{"compound": "monoclinic SnRh4Y2Mg2Si3", "space_group": "No. 8", "method": "HSE06 hybrid DFT", "remark": "doubtful: it includes the strain energy of another functional's geometry", "MgYRh2Sn2–MgYRh2Si2 mixing energy (P-3m1 endmembers as reference) [meV atom⁻¹]": 5.375}
{"compound": "monoclinic Sn3Rh4Y2Mg2Si", "space_group": "No. 8", "method": "HSE06 hybrid DFT", "remark": "doubtful: it includes the strain energy of another functional's geometry", "MgYRh2Sn2–MgYRh2Si2 mixing energy (P-3m1 endmembers as reference) [meV atom⁻¹]": 0.980}